Simulation summary

(0001) K1 La2 Sb1 Te2 surface [P-3m1] | r2SCAN+rVV10 | ionization energy: 2.15 eV
intermetallic VNiPt₂ [I4/mmm] | r2SCAN meta-GGA | volume: 13.6 Å³/atom
uranium iridium antimonide (U₃Ir₃Sb₄) [I-43d] | r2SCAN meta-GGA | volume: 22.7 Å³/atom
Bi5 F1 N4 O19 Pb1 [P1] | optB86b-vdW | density: 6.95 g/cm³ | energy above competing phases: 31 meV/atom
La2 O8 S1 Si1 [I-4] | r2SCAN+rVV10 | energy of formation: -3.00 eV/atom
pyrite-type NiAs₂ | DFT-LDA | density: 7.64 g/cm³ | energy above competing phases: 12 meV/atom | states at Fermi level: 0.25 per eV per atom; vs measured: density = 7.24 g/cm³ (pyrite, 298 K)
(100) As2 Be1 Si3 surface [P-4m2] | r2SCAN meta-GGA (remark: may be polar) | surface energy: 1.30 J/m2
Hf2 Li1 Mg2 N6 Ta1 [Fddd] | DFT (PBEsol) | bulk modulus: 202 GPa
scandium chloride (ScCl₃) [P6₃/mmc] | r2SCAN+D4 | density: 2.09 g/cm³ | energy above competing phases: 121 meV/atom; vs measured: ScCl3 (D0_5 type, R-3): density = 2.39 g/cm³
aluminum sulfide (Al₂S₃) [R-3c] | HSE06 hybrid DFT | calculated band gap: 3.40 eV; vs measured: Al2S3 (P61): band gap = 4.1 eV
strontium tantalum oxide (Sr₂Ta₂O₇) [Cmcm] | r2SCAN+rVV10 | net moment: 0.00 μB/atom
Cd26 F1 Rb1 S26 [Fm-3m] | r2SCANh | density: 5.83 g/cm³ | energy above competing phases: 127 meV/atom